cubic Fe2Al3Si in No. 227 / DFT (r2SCAN) / density of states at the Fermi level 0.32 per eV per atom
rhombohedral Ba12P6N in No. 148 / r2SCAN+rVV10 / magnetic moment 0.2 μ_B/atom
InUCl5 in C2/c / r2SCAN+U / Cl 3p PDOS per atom integrated over occupied states 5.3 / normalized first moment of the occupied Cl 3p projected density of states about the VBM -2.43 eV
orthorhombic K5AuO2Br2 in No. 55 / r2SCAN+SOC / spin-splitting energy ΔE (VB) 0.00 meV / valence-band spin-splitting constant 0.00 eV Å / spin-splitting energy ΔE (CB) 0.00 meV / conduction band spin splitting parameter α_c 0.00 eV Å